CrO4Ta (Cmmm)
functional: HSE06, on the structure from r²SCAN+U, of the electrons alone, at long wavelengths
birefringence: 0.273
refractive index: 2.249